Simulation summary

| Compound | Space group | Case | Method | Remark | Classical barrier for electron capture at charge state +2 (configuration-coordinate diagram) [eV] |
|---|---|---|---|---|---|
| o-HfO2 | Pca21, No. 29 | vacancy on the O sublattice, O site in a shell of 4 Hf, mean radius 2.18 Å, charge states +2 and +1 with net moments of 0 μB and 1 μB respectively, the +1 state being metastable | HSE | from an extrapolated curve; such barriers missed their lab check, and real ones can be far lower | 0.15 |